Computed values

r2SCAN run on Zr2CrCo3 in R-3m finished: nearest neighbours (Cr–Co) = 2.49 Å, nearest neighbours (Zr–Co) = 2.91 Å